Calculated properties

1. ordered Sn0.5Ge0.5Se (space group No. 26): rev-vdW-DF2 calculated smallest direct gap 0.875 eV